Calculated properties

r²SCAN+rVV10 predicts that interstitial Al in h-BN in P63/mmc (remark: this charge state isn't settled) has a distance from the Al atom to its nearest neighbour, N (charge -2) of 1.84 Å.